DFT results

PBEsol gives a Ca self-interstitial in rhombohedral CaSi₂ (R-3m) (remark: the same calculation in r2SCAN missed its lab check on diffusion in compounds) a migration barrier in the basal plane of 0.60 eV and an activation enthalpy of diffusion perpendicular to c, ΔHf + ΔHm, at stoichiometry and 300 °C of 4.21 eV.